DFT results

1. MnOF2 (010) surface (P2_1/c), 12.3 Å thick film: r²SCAN net magnetic moment μ 1.00 μ_B/atom
2. FePt2 (P-62m): r2SCAN+rVV10 net magnetic moment μ 1.33 μ_B/atom